Computed values

Compound; System; Method; Remark; Charge state q(EF = EF,electrode) [e]; Number of electrons the electrode gains from the defect, from Bader analysis; Q_Bader(H) [e]; Nearest-neighbour distance of the H atom (H–Hf) [Å]
interstitial hydrogen in a monoclinic HfO2(010) stack between TiN(001) electrodes; 9.4×10¹³ defects/cm² in monoclinic HfO2, 7.8 Å from the electrode's outermost atomic layer at interface 1; DFT-r2SCAN; one site in one model; -1; -0.42; -0.56; 1.93